Task: estimate the r²SCAN ΔSCF on r²SCAN+rVV10 geometries result for a C atom (bonded to 3 H and N; one of 6 alike) of intact adsorbed Al(NMe2)3 on SiO2(101) (α-cristobalite, single SiOH: 4.9 nm⁻²) (surface coverage 0.61 nm⁻²) (remark: its lab check passed, but had no case like this; at best metastable, as a reacted form is lower).
Answer: core-level C 1s binding energy (from the vacuum level of the adsorbate-free surface, calibrated to one measured line) 290.84 eV

Q: What does r²SCAN ΔSCF on r²SCAN+rVV10 geometries give for a C atom (in C6H16NSi; bonded to H, N and 2 C; one of 2 alike) of reacted SiH3(NiPr2) (split into C6H16NSi (on Cu) and H (on Cu)) on bare Cu(111) (coverage 1.14 per nm²) (remark: its lab check passed, but had no case like this; other products may be lower; the hole is probably overscreened in this small cell; a charge-transfer final state, so the main line may lie higher)?
A: The core-level C 1s binding energy (from the Fermi level, calibrated to one measured line) is 286.05 eV.

Q: What does RPBE ΔSCF on r²SCAN+rVV10 geometries give for a C atom (in C2H6Al; bonded to 3 H and Al, and to Ru of the surface) of the adsorbed product of the step AlMe3 → AlMe2* + Me* on bare Ru(0001) (coverage 0.99 per nm²) (remark: its lab check passed, but had no case like this; the product may have lower forms)?
A: The core-level C 1s binding energy (from the Fermi level, calibrated to one measured line) is 283.63 eV.

Task: estimate the r²SCAN ΔSCF on r²SCAN+rVV10 geometries result for a C atom (in C2F3O2; bonded to 2 O and C) of the adsorbed product of the step OH* + CF3COOH → O2CCF3* + H2O on monoclinic HfO2(-111) hydroxylated to 2.3 bridged and 2.3 terminal OH groups/nm² (surface coverage 0.76 nm⁻²) (remark: its lab check passed, but had no case like this; the product may have lower forms; less sure, as electrons probably drifted into a level that the hole pulls down).
Answer: core-level C 1s binding energy (from the vacuum level of the adsorbate-free surface, calibrated to one measured line) 294.23 eV

Task: estimate the PBEsol ΔSCF on r²SCAN+rVV10 geometries result for a C atom (bonded to 2 H, O and C; one of 3 alike) of gaseous triethoxyarsine (As(OEt)3) (isolated molecule) (remark: its lab check passed, but lacked some of these elements).
Answer: core-level C 1s binding energy (from the vacuum level, calibrated to one measured line) 291.98 eV and core-level C 1s binding-energy shift (relative to C bonded to 4 H in gaseous CH4) 1.14 eV

Task: estimate the RPBE ΔSCF on r²SCAN+rVV10 geometries result for a C atom (bonded to H, 2 C and Pt, and to Ir of the surface) of intact adsorbed Pt(MeCp)Me3 on clean Ir(111) (surface coverage 0.98 nm⁻²) (remark: its lab check passed, but had no case like this).
Answer: core-level C 1s binding energy (from the Fermi level, calibrated to one measured line) 284.27 eV

Q: What does r²SCAN ΔSCF on r²SCAN+rVV10 geometries give for a C atom (in C5H9O2; bonded to 2 C and O) of reacted acetylacetone (enol) (turned into C5H9O2 (with H from the slab, on Si)) on Si(100)-(2×1), with one H on each dimer atom (coverage 0.85 per nm²) (remark: other products may be lower)?
A: The core-level C 1s binding energy (from the vacuum level of the adsorbate-free surface, calibrated to one measured line) is 290.66 eV.

Q: What does RPBE ΔSCF on r²SCAN+rVV10 geometries give for a C atom (bonded to 3 H and In; one of 2 alike) of intact adsorbed InMe3 on clean Mo(110) (surface coverage 0.89 nm⁻²) (remark: its lab check passed, but had no case like this; partly dissociated, with a bond stretched by over 18%; at best metastable, as a reacted form is lower)?
A: The core-level C 1s binding energy (from the Fermi level, calibrated to one measured line) is 283.02 eV.

Q: What does PBEsol ΔSCF on r²SCAN+rVV10 geometries give for a C atom (bonded to 2 H, C and Al; one of 2 alike) of intact adsorbed AlEt3 on amorphous Al2O3 bearing 7.2 fluorine atoms per square nanometer (surface coverage 0.90 nm⁻²) (remark: its lab check passed, but had no case like this; one small patch, and a learned potential made the glass; the surface is metastable, as it has a lower form; partly dissociated, with a bond stretched by over 18%; a bond of the surface opens)?
A: The core-level C 1s binding energy (from the vacuum level of the adsorbate-free surface, calibrated to one measured line) is 289.72 eV.

Task: estimate the PBEsol ΔSCF on r²SCAN+rVV10 geometries result for a C atom (in C5H5; bonded to H and 2 C, and to Rh of the surface; one of 5 alike) of the adsorbed product of the step RuCp2 → Ru(C5H5)* + C5H5* on clean Rh(111) (surface coverage 1.01 nm⁻²) (remark: its lab check passed, but had no case like this; the product may have lower forms).
Answer: core-level C 1s binding energy (from the Fermi level, calibrated to one measured line) 284.31 eV

Task: estimate the r²SCAN ΔSCF on r²SCAN+rVV10 geometries result for a C atom (in C4H8O; bonded to H, C and O, and to O of the surface) of reacted butanal (turned into C4H9O2 (with OH from the slab, on Ti)) on TiN(111) with a mixed O/OH termination (O:OH = 2:1) filling all sites of the next N layer (surface coverage 1.08 nm⁻²) (remark: its lab check passed, but had no case like this; an idealized termination; other products may be lower).
Answer: core-level C 1s binding energy (from the Fermi level, calibrated to one measured line) 287.59 eV

Q: What does RPBE ΔSCF on r²SCAN+rVV10 geometries give for a C atom (bonded to 3 H and N; one of 6 alike) of intact adsorbed Al(NMe2)3 on bare, unpassivated (110) RuAl (surface coverage 1.00 nm⁻²) (remark: its lab check passed, but had no case like this)?
A: The core-level C 1s binding energy (from the Fermi level, calibrated to one measured line) is 285.46 eV.

Q: What does HSE06 ΔSCF on r²SCAN+rVV10 geometries give for a C atom (in C4H8O; bonded to 3 H and C) of reacted butanal (turned into C4H10NO (with NH2 from the slab, on Si)) on (0001)-oriented β-Si3N4 with surface concentrations of 6.0 × 10¹⁴ NH2/cm² and 6.0 × 10¹⁴ NH/cm² (surface coverage 0.67 nm⁻²) (remark: its lab check passed, but had no case like this; other products may be lower)?
A: The core-level C 1s binding energy (from the vacuum level of the adsorbate-free surface, calibrated to one measured line) is 289.60 eV.

Task: estimate the PBEsol ΔSCF on r²SCAN+rVV10 geometries result for a C atom (in CH3O2; bonded to 2 H and 2 O) of reacted HCOOH (turned into CH3O2 (with H from the slab, on Si)) on (100)-oriented Si0.5Ge0.5 in the 2×1 dimer reconstruction with one chemisorbed H at every dimer atom (surface coverage 0.82 nm⁻²) (remark: one random arrangement of the alloy; other products may be lower).
Answer: core-level C 1s binding energy (from the vacuum level of the adsorbate-free surface, calibrated to one measured line) 292.37 eV